When MgScAg4 (F-43m) is calculated with PBEsol, the formation energy is -0.15 eV per atom. We ran r²SCAN+rVV10 on TaFeCoPb (F-43m) and found that its density of states within about 0.2 eV of the Fermi level is 0.417 states/eV per atom, its mean Fermi velocity is 3.002 10⁵ m/s, its spin polarisation near the Fermi level is -5.64 % and its largest spin moment on one atom is 1.518 μB. We ran PBEsol on L12 FePd3 (Pm-3m) (at 2.5 GPa) and found that its theoretical band gap is 0.00 eV. As measured, FePd3 (Pm-3m) at ambient pressure has a band gap of 0 eV (a metal, no gap). We ran HSE06 on TaW<sub>2</sub>Mo<sub>2</sub>C<sub>5</sub> (P3m1) and found that its theoretical band gap is 0.00 eV. We ran HSE06 on SrInFeF6 (P3m1) and found that its magnetic moment is 0.56 μB per atom. When PdAg<sub>3</sub> (I4/mmm) is calculated with MACE-MPA-0 (machine-learned potential), the volume is 17.2 Å³ per atom. We ran BEEF-vdW on Sc3FeO (Pm-3m) and found that its lowest optical phonon at the zone centre (negative if imaginary) is 112.9 cm⁻¹. We ran MACE-MPA-0 (machine-learned potential) on L12 Ni<sub>3</sub>Al (remark: without LO-TO splitting) and found that its highest zone-center phonon is 302 cm⁻¹.